crystal	space group	theory	remark	E_form [eV/atom]
WMoSe4	Cmm2	PET-MAD-S 1.6 (machine-learned potential)	doubtful: it includes the strain energy of another functional's geometry	-0.7
C17Fe5PtO16	P-1	rVV10	-	-0.7
InCrF₆	R-3, No. 148	r2SCAN	doubtful: it includes the strain energy of another functional's geometry	-2.9
Nb3MoRu2	P4/mmm	BEEF-vdW	-	-0.2